Calculated properties

Q: What does r2SCAN give for CsLiAc2O4 (Cmcm)?
A: The theoretical lowest direct bandgap including spin-orbit interaction is 3.43 eV.

Q: What does r2SCAN+rVV10 give for Cs2AgAsI6 (Fm-3m)?
A: The theoretical lowest direct bandgap including spin-orbit interaction is 1.08 eV.

Task: estimate the r2SCAN+rVV10 result for Rb2PaOCl5 (I4mm).
Answer: theoretical lowest direct bandgap including spin-orbit interaction 3.35 eV

Q: What does r2SCAN+rVV10 give for RaGaSnH (P3m1)?
A: The theoretical lowest direct bandgap including spin-orbit interaction is 0.30 eV.

Task: estimate the r2SCAN+rVV10 result for CsTl2HCl4 (Fmm2).
Answer: theoretical lowest direct bandgap including spin-orbit interaction 2.11 eV

Task: estimate the r2SCAN+rVV10 result for Ni2PtS6 (C2/m).
Answer: theoretical lowest direct bandgap including spin-orbit interaction 0.41 eV

Q: What does r2SCAN give for Na2ZrTeS2 (C2/m)?
A: The theoretical lowest direct bandgap including spin-orbit interaction is 1.48 eV.

Q: What does r2SCAN+rVV10 give for AgSe3I (Pmna)?
A: The theoretical lowest direct bandgap including spin-orbit interaction is 1.51 eV.